otherwise H-terminated Si(111), reaction Ga(CH3)3(g) → Ga(CH3)2* + CH3* (dissociative adsorption) at two neighbouring top atoms (bare Si and bare Si), surface supercell of 1.15 nm²
functional: r²SCAN+rVV10
zero-point correction to the adsorption energy before reaction: 0.03 eV
zero-point correction to the reaction energy (from the separated reactants to the product): 0.08 eV